DFT results

Compound	Symmetry	Case	Theory	Remark	Calculated band gap [eV]
monoclinic RuGe₂	C2/m	+1% uniaxial deformation along [100], cell otherwise fixed	HSE06	doubtful	0.31
tetragonal InGa₂AlP₄	P-42m	-	DD-RSH-CAM	-	2.33